{"compound": "Au-Pd-Co-Sn compound AuPd2CoSn2", "space_group": "P3m1", "method": "DFT-HSE06", "computed band gap [eV]": 0.00}
{"compound": "Cd2Hg3S2Se3", "space_group": "Cm", "method": "DFT-HSE06", "computed band gap [eV]": 0.64}
{"compound": "Pb4SnSe2Te3", "space_group": "R3m", "system": "under 1 GPa", "method": "DFT-HSE06", "computed band gap [eV]": 0.64}
{"compound": "Ba2AgSbO6", "space_group": "I4/m", "system": "+2.4% axial strain in the [001] direction", "method": "SCAN0", "computed band gap [eV]": 3.15}
{"compound": "W2Pt2S6TeSe", "space_group": "Cm", "method": "DFT-HSE06", "computed band gap [eV]": 0.00}
{"compound": "C6N6S3", "space_group": "P21", "method": "HSE06+D3(BJ)", "computed band gap [eV]": 1.90}
{"compound": "Sc5GaN6 (scandium gallium nitride)", "space_group": "C2/m", "system": "biaxial ε∥ = +1%, (001) plane", "method": "DFT-HSE06", "computed band gap [eV]": 1.45}
{"compound": "Ta-Au-Ni compound TaAu3Ni", "space_group": "C2/c", "method": "N12", "computed band gap [eV]": 0.00}
{"compound": "Ni-Au-Co-Sn compound Ni8AuCoSn2", "space_group": "P3m1", "method": "DFT-r2SCAN", "computed band gap [eV]": 0.00}
{"compound": "Pt2Cu3Al2", "space_group": "R3m", "method": "DFT-r2SCAN", "computed band gap [eV]": 0.00}
{"compound": "ordered GeSe0.5Te0.5", "space_group": "Cm", "method": "r2SCAN0", "computed band gap [eV]": 1.40}
{"compound": "Ag6GeSO8", "space_group": "I41/amd", "system": "biaxial ε∥ = +1%, (001) plane", "method": "DFT-HSE06", "computed band gap [eV]": 0.76}
{"compound": "LiMnC2O6", "space_group": "R-3", "method": "rMS-RPBEl", "computed band gap [eV]": 0.00}
{"compound": "PbGe3 (lead germanide)", "space_group": "R3m", "system": "at the lattice parameters of SnGe3", "method": "DFT-r2SCAN", "computed band gap [eV]": 0.00}
{"compound": "Ag-Rh-Co compound Ag3RhCo6", "space_group": "P3m1", "method": "DFT-PBEsol", "computed band gap [eV]": 0.00}
{"compound": "Mn2HfWO8 (manganese hafnium tungsten oxide)", "space_group": "Cmmm", "method": "HSE12s", "computed band gap [eV]": 2.69}